Calculated properties

Compound & Space group & Case & Functional & Result \\
\hline
Mg5Ag5Zn2 & C2/m, no. 12 & Ga incorporated on the Zn sublattice, 1 in every 6 substituted & r²SCAN & cell parameter a 7.959 Å; b-axis lattice constant 4.582 Å; cell parameter along the c axis 12.22 Å; avg. dopant–NN distance (11 neighbors) 2.890 Å; per-atom volume change ΔV/V_0 0.218 % \\
Ca3ZnAl3Ge2 & P-62m & (10-10) surface, 6.0 Å film & optB88-vdW & density of states within about 0.2 eV of the Fermi energy 0.877 states/eV per atom \\